Computed values

## silver sodium nitrite in Fdd2
r²SCAN results
mass per unit volume: 3.37 g/cm3
energy above the lowest-energy combination of other phases: 143 meV per atom
cohesive energy: 3.66 eV atom⁻¹
measured: density = 3.26 g/cm³ (II, 298 K)